crystal & symmetry & case & functional & remark & result & experiment \\
\hline
ordered Ba$_{0.5}$Sr$_{0.5}$HfO$_{3}$ & #225 & - & PBE & - & G$_{H}$ 101.0 GPa; E$_{VRH}$ 250.8 GPa; ω$_{max}$(Γ) of the simulation cell 816.5 cm-1; VRH Poisson's ratio 0.241; speed of sound (longitudinal, polycrystalline) 6.170 km/s; isotropic aggregate V$_{S}$ 3.603 km/s & - \\
Fe$_{2}$Co$_{3}$ & #139 & - & PBE & - & near-Fermi-level density of states (DOS, window half-width ≈ 0.2 eV) 0.691 states/eV per atom; near-E$_{F}$ spin polarization -58.33 %; maximum atom-resolved spin moment 2.716 μB & - \\
ThCr2Si2-type BaCo2As2 & I4/mmm & (101) surface, 7.6 Å film & LDA & - & work function 3.64 eV & - \\
ordered Ta$_{0.5}$Nb$_{0.5}$C & #187 & - & r2SCAN & - & near-Fermi-level density of states (DOS, window half-width ≈ 0.4 eV) 0.397 states/eV per atom & - \\
ordered MgBr$_{0.5}$Cl$_{1.5}$ & #12 & nanosheet, 1 ML & PBE+D3(BJ) & - & VBM depth below vacuum 7.86 eV & - \\
ordered Mg$_{0.125}$Zn$_{0.875}$O & #156 & neutral Zn vacancy defect (site 5 of 7), simulation box of 48 atoms & PBEsol & doubtful: the moment doesn't fit the electron count, so bands are partly filled on this k-mesh & total magnetic moment per cell 1.249 μB; maximum atom-resolved spin moment 0.243 μB & - \\
Pt & Fm-3m & - & EAM (force field) & - & G$_{H}$ 62.12 GPa; E$_{VRH}$ 173.6 GPa; elastic constant C$_{11}$ 341.8 GPa; elastic constant C$_{12}$ 250.0 GPa; elastic constant C$_{44}$ 76.07 GPa; VRH Poisson's ratio 0.397 & shear modulus 61 GPa (polycrystal, 291 K, pure, cast), Young's modulus 168 GPa (293 K), C11 347 GPa (fcc), C12 250.7 GPa (fcc, 298 K), C44 76.5 GPa (fcc), Poisson's ratio 0.377 (cast) \\
4H-CdI2 & P63mc & sheet, 1 layer & LDA & - & CBM effective mass 0.42 m0 & - \\